Simulation summary

rev-vdW-DF2 run on 1T-SnSe2 (P-3m1) finished: ΔH_f = -0.34 eV/atom; vs lab value: formation enthalpy -124.7 kJ/mol (298 K)
RPA run on LaRh (Cmcm, no. 63), at the r²SCAN equilibrium geometry finished: ΔH_f = -0.61 eV/atom; vs lab value: formation enthalpy -113 kJ/mol (298 K, high temperature calorimetry)
B3LYP run on L12 CrPt3 (Pm-3m, no. 221) finished: ΔH_f = -0.34 eV/atom
AM05 run on Rh2Si (Pnma, no. 62) finished: ΔH_f = -0.80 eV/atom